GeBi<sub>2</sub>Te<sub>4</sub>, atomically thin sheet by HSE06 hybrid DFT → calculated energy gap 0.63 eV
LiGaSeS (P2/m), 1 + 1 superlattice by PET-OMAD-S+D3(BJ) (machine-learned potential) → bulk modulus 61 GPa